Simulation summary

Task: estimate the r²SCAN+rVV10 result for a methanol molecule adsorbed on the clean (100) surface of ZrN (molecularly adsorbed at 0.73 per nm²) (remark: the program warned about an electronic state).
Answer: surface deformation energy 0.03 eV, ΔE_def of the adsorbate 0.02 eV, interaction energy of the deformed adsorbate and surface -0.98 eV, nonlocal dispersion contribution to the adsorption energy -0.21 eV, adsorption-induced change in zero-point energy 0.05 eV and highest adsorbate harmonic frequency 3621 cm^-1

Task: estimate the rev-vdW-DF2 result for the MoOCl₄* → MoOCl₃* + Cl* elementary reaction on Si-terminated Mo₃Si ((110) facet) with an Cl precoverage of 7.4 per nm² (in-plane cell area 1.35 nm²) (remark: this method missed its lab check on clean surfaces' barriers; the layer rearranges into a higher form than its reference, and a lower one may exist; only an estimate, as no saddle converged).
Answer: forward activation barrier from the adsorbed reactant 1.19 eV